First-principles data

When TaNbBi2 [Pmm2] (+1% biaxial strain in the (010) plane) is calculated with GGA-PBEsol (remark: without LO-TO splitting), the highest-frequency Γ mode without LO–TO splitting is 213 cm-1.

When RuCoNiAl3 [P4mm] (-1% biaxial strain in the (001) plane) is calculated with LDA, the DOS within ~0.2 eV of E_F is 0.393 states/eV per atom, the energy relative to the unstrained structure is 2.668 meV atom⁻¹ and the mean biaxial stress (tension positive) is -3.658 GPa.

We ran HSE on Zr2CoRh [P4/mmm, tetragonal] and found that its DOS within ~0.2 eV of E_F is 0.540 states/eV per atom, its spin polarization near E_F is 37.43 %, its Hill shear modulus is 53.93 GPa, its Hill Young's modulus E_H is 144.5 GPa, its c11 is 207.2 GPa and its c12 is 143.6 GPa.

When TiAuAl [F-43m] is calculated with PET-OMAD-S (machine-learned potential), the longitudinal sound speed in the polycrystalline material is 5.189 km s⁻¹, the polycrystalline transverse sound velocity is 2.817 km s⁻¹ and the Debye temperature Θ_D from the average sound velocity is 354.4 K.